- orthorhombic ScVO₃ [Ibca], element: Li: r2SCAN+U mean lithium binding energy at interstitial sites 0.06 eV, average lithium insertion voltage 0.06 V, volume expansion upon Li insertion 1.6 %, lithium uptake in atoms per formula unit 0.12, energy above competing phases after full Li insertion 51 meV per atom